amorphous InGaZnO4 (cooled at 3 K/ps), Zn atom (bonded to 4 O; 3.86 Å from the defect) at an O vacancy holding one H (charge +1; as H on metal; the missing O was bonded to 2 Ga and 2 Zn; nearest metals Zn at 1.6 Å, Zn at 2.2 Å, Ga at 2.3 Å, Ga at 2.6 Å and Ga at 3.5 Å)
functional: DFT-r2SCAN
remark: such values missed their lab check; a learned potential made the glass
QCC C_Q for Zn-67: 28.4 MHz
EFG asymmetry parameter η: 0.63

reaction Ru(acac)2(CO)2* → Ru(acac)2(CO)* + CO* on Ru(0001) precovered with 7.5 H per nm², 1.59 nm² cell, acac: acetylacetonate
functional: r2SCAN+rVV10//rev-vdW-DF2
remark: the same calculation in rev-vdW-DF2 missed its lab check on clean surfaces' barriers
activation energy (E_a) relative to the adsorbed reactant state: 0.18 eV
ΔΔE_TS (covered − clean, each vs. gas phase): 0.40 eV

an O vacancy near the interface of amorphous HfO2 on amorphous InGaZn4O7, 6.6 Å into the amorphous InGaZn4O7 from interface 2, total charge 0, reaction: the O vacancy + H2 → 2 H on its cations
functional: HISS
remark: one path at one site in one model; not checked against measurements
E_IS − E(site⁰) − E(H2, gas): 0.93 eV
apparent reaction barrier measured from the isolated neutral site and gaseous H2: 1.81 eV
final-state energy relative to the isolated neutral site and gas-phase H2: 0.15 eV

monoclinic HfO2 in P21/c, zirconium-for-hafnium substitution complexed with an oxygen-site vacancy, on O bonded to 3 Hf at 2.08 Å on average, magnetization 0 μB per cell at charge +2 and 1 μB per cell at charge +1
functional: HISS
remark: the host also self-traps holes; such barriers missed their lab check, and real ones can be far lower
classical barrier for hole capture at charge state +1 (configuration-coordinate diagram): 1.88 eV
hole capture barrier from Marcus theory (initial charge state +1): 1.63 eV

a free-standing (011) film of 16 cation layers cut from polar orthorhombic (Pca21) ZrO2, polar axis c, bare, faces named by its polarization as cut
functional: LDA on r2SCAN+rVV10 geometries
remark: not checked against measurements; the film left that phase as it relaxed, and what it became depends on the search
surface excess energy per unit area relative to the parent crystal, averaged over both sides: 1.635 J m⁻²
relative energy ΔE referenced to monoclinic P21/c bulk: 281.4 meV per cation
difference in vacuum energy level, positively poled face minus negatively poled face: 0.00 eV

third transition state in the aqueous cleavage of the Si-N bond of Si(NH2)3-NHCH3 (a cluster model of SiCN) by F⁻, 3 further explicit waters, etchant at 1 mol/L, associative path; at this point: Si-N breaks
functional: B3LYP-D4/C-PCM
Si–N distance to the leaving group: 3.074 Å
unsigned wavenumber of the imaginary mode: 60 cm⁻¹

beta-Si3N4, titanium-for-silicon substitution complexed with a nitrogen-site vacancy, charge 0, spin 1/2, on the N site with 3 Si at a mean 1.73 Å, about Cs symmetry, nucleus: Si with 4 N at 1.70 to 1.75 Å, 2.96 Å from the atom with the most spin, mean of 2 alike
functional: PBEsol on HSE06 geometries
remark: the isotropic part lacks core polarization
²⁹Si isotropic hyperfine coupling constant: -16.5 MHz
²⁹Si dipolar hyperfine coupling T (A∥ = a_iso + 2T): -0.86 MHz

*CH3CH2CH2C → *CH2CH2CH2C + *H over Ir(211)
functional: r2SCAN+rVV10//rev-vdW-DF2
remark: the same calculation in rev-vdW-DF2 missed its lab check
activation energy (E_a) relative to the adsorbed reactant state: 0.22 eV